[DFT-r2SCAN] B2 CoFe (Pm-3m), (110) surface, 10.0 Å film: surface energy σ = 2.69 J/m^2
[DFT-PBE] AlTaCSi (R3m), (11-20) surface, 9.2 Å film: surface energy σ = 1.85 J/m^2
[DFT-PBE] (110)-oriented RhNiAl2 surface (P4/mmm), thickness t = 4.2 Å: surface energy σ = 1.71 J/m^2
[MACE-MPA-0 (machine-learned potential)] cuprostibite (dicopper antimonide), (001)-oriented surface, thickness t = 18.4 Å: surface energy σ = 0.35 J/m^2